Simulation summary

| Compound | Symmetry | Theory | Remark | Formation energy [eV per atom] |
|---|---|---|---|---|
| GaIr2Mo | P4/mmm, No. 123 | PET-OMat-S (machine-learned potential) | - | -0.38 |
| AgCu3 | Cmmm | r²SCAN | - | 0.12 |
| H2IK | Pmmn, No. 59 | r2SCAN+D3(BJ) | doubtful: it includes the strain energy of another functional's geometry | -0.92 |
| In2NNi6 | Fm-3m, No. 225 | DFT-LDA | - | -0.23 |
| InAl4P5 | I-4 | LAK | - | -0.70 |
| Ag2Hf2NbPO10 | C2 | r²SCAN | - | -2.58 |
| ordered In0.5Ga0.5N | P2/m, No. 10 | HSE | - | 0.17 |
| ordered PbSe0.8Te0.2 | C2/m, No. 12 | SevenNet-0 (machine-learned potential) | - | -0.55 |
| SbSeCl | P63mc | rev-vdW-DF2 | - | -0.59 |
| MgS3SeZn3 | Cm, No. 8 | vdW-DF-C09 | - | -1.05 |
| SrPtPdZn | R3m | MACE-MPA-0 (machine-learned potential) | - | -0.65 |
| Cu4GaSc | F-43m, No. 216 | MS2 | - | -0.29 |
| Se2Te2TiZr | P3m1, No. 156 | r2SCAN+rVV10 | - | -1.18 |
| HgIn2Se3Te | Cm, No. 8 | r2SCAN+D3(BJ) | - | -0.52 |
| Cd2Hg2SSe3 | C2, No. 5 | GGA-PBEsol | - | -0.39 |
| Cu2HgSSe3Si | Cm, No. 8 | PET-OMat-S (machine-learned potential) | - | -0.31 |